Computed values

RPBE//rev-vdW-DF2 run on reaction Rh(acac)(cod)* → Rh(acac)* + cod* on Rh(211), acac: acetylacetonate, cod: 1,5-cyclooctadiene (remark: only an estimate, as no saddle converged) finished: energy barrier for the surface reaction from the adsorbed initial state = 1.30 eV, apparent activation barrier, referenced to the gas-phase reactant = 1.40 eV
optB88-vdW//rev-vdW-DF2 run on the reaction CH3CH2C(C)O* → CH3CHC(C)O* + H* on Mo(321) (remark: the same calculation in rev-vdW-DF2 missed its lab check) finished: energy barrier for the surface reaction from the adsorbed initial state = 0.59 eV
optB88-vdW//rev-vdW-DF2 run on reaction Si(CH3)3(OC(CF3)(CHC(CF3)(O)))* → hfac* + Si(CH3)3* on Ru(0001), hfac: hexafluoroacetylacetonate (remark: the same calculation in rev-vdW-DF2 missed its lab check) finished: energy barrier for the surface reaction from the adsorbed initial state = 1.10 eV, apparent activation barrier, referenced to the gas-phase reactant = -1.73 eV
r2SCAN+rVV10//rev-vdW-DF2 run on reaction Ir(EtCp)* → Ir* + (EtCp)* on Al/Ir-terminated IrAl(110) (remark: the same calculation in rev-vdW-DF2 missed its lab check; the barrier may be too low, as DFT didn't follow the whole path; a much lower path may exist; DFT didn't follow the whole path) finished: energy barrier for the surface reaction from the adsorbed initial state = 2.34 eV
rev-vdW-DF2 run on the reaction NHN* → N2* + H* on Ir(111) (remark: this method missed its lab check; the saddle is mainly another motion than the bond's breaking) finished: energy barrier for the surface reaction from the adsorbed initial state = 0.66 eV
optB88-vdW//rev-vdW-DF2 run on CH3NH2* → CH3* + NH2* on hex. MoSi2(10-11) (Si-term.) (remark: the same calculation in rev-vdW-DF2 missed its lab check) finished: energy barrier for the surface reaction from the adsorbed initial state = 2.07 eV, apparent activation barrier, referenced to the gas-phase reactant = 0.81 eV
RPBE//rev-vdW-DF2 run on SiCl3N(C(CH3)(NCH3))(CH3)* → Me-amd* + SiCl3* on the Si-terminated NiSi2(111) surface, Me-amd: N,N'-dimethylacetamidinate (remark: a lower, chelated state may have been missed; only an estimate, as no saddle converged; the reactant is unbound in this method, so this means little) finished: energy barrier for the surface reaction from the adsorbed initial state = 1.15 eV
optB88-vdW//rev-vdW-DF2 run on dissociation of adsorbed SiBr2I2 into SiBr2I* and I* on Si-terminated C54 TiSi2(111) (remark: the same calculation in rev-vdW-DF2 missed its lab check) finished: energy barrier for the surface reaction from the adsorbed initial state = 0.14 eV, apparent activation barrier, referenced to the gas-phase reactant = -0.63 eV